{"compound": "Co(acac)2 adsorbed on Si-terminated CoSi2(111) precovered with 2.7 N(CH3)2 per nm²", "system": "1.49 nm² cell, acac: acetylacetonate", "method": "rev-vdW-DF2", "shortest adsorbate-to-substrate Co–Si bond distance [Å]": 2.45, "shortest adsorbate-surface Co-Co bond length [Å]": 2.60, "shortest adsorbate-to-substrate O–Si bond distance [Å]": 1.83, "longest C-C bond length in the adsorbate [Å]": 1.51, "maximum Co–O bond distance in the adsorbate [Å]": 2.07, "maximum C–O bond distance in the adsorbate [Å]": 1.34}